DFT results

## the first transition state in the aqueous cleavage of the Sn-O bond of Sn(CH3)(OH)2-OSn(OH)2CH3 (a cluster model of a tin-oxo resist) by NH3, 3 further explicit waters, etchant at 1 mol/L, a path on which the metal first binds the new group; at this point: Sn-N forms
ωB97M-V/SMD//B3LYP-D4 results
bond order (Wiberg) of the Sn–O linkage to the departing fragment: 0.52
IAO charge on the leaving O: -0.86 e

## second transition state in the aqueous cleavage of the Sn-O bond of Sn(CH3)(OH)2-OSn(OH)2CH3 (a cluster model of a tin-oxo resist) by HBr, 3 further explicit waters, etchant at 1 mol/L, its parts already together, a path on which the metal first binds the new group; at this point: Sn-O breaks
ωB97M-V/SMD//B3LYP-D4 results
bond order (Wiberg) of the Sn–O linkage to the departing fragment: 0.06
net atomic charge of the tin centre from intrinsic atomic orbitals: 1.67 e
IAO charge on the leaving O: -0.91 e

## acid-hydrolysis transition state for the Sn-O bond of Sn(OH)F2-OSn(OH)3 (SnO2 cluster) with H3O⁺ in water, 3 further explicit waters, etchant at 1 mol/L, hydrolysis; at this point: Sn-O breaks
ωB97M-V/SMD//B3LYP-D4 results
bond order (Wiberg) of the Sn–O linkage to the departing fragment: 0.04
net atomic charge of the tin centre from intrinsic atomic orbitals: 2.08 e
IAO charge on the leaving O: -0.88 e

## 1st TS of Sn-O scission in SnO2 wet etching (etchant H3PO4, water solvent, cluster model Sn(OH)F2-OSn(OH)3), 3 further explicit waters, etchant at 1 mol/L, a path on which the metal first binds the new group; at this point: Sn-O forms
ωB97M-V/SMD//B3LYP-D4 results
bond order (Wiberg) of the Sn–O linkage to the departing fragment: 0.48
net atomic charge of the tin centre from intrinsic atomic orbitals: 2.05 e
IAO charge on the leaving O: -0.83 e
Wiberg bond order of the Sn–O bond being formed: 0.07

## transition state in the aqueous cleavage of the Sn-O bond of Sn(OH)3-OSn(OH)2CH3 (a cluster model of a tin-oxo resist) by acid hydrolysis with H3O⁺, 3 further explicit waters, etchant at 1 mol/L, hydrolysis; at this point: Sn-O breaks
ωB97M-V/SMD//B3LYP-D4 results
bond order (Wiberg) of the Sn–O linkage to the departing fragment: 0.03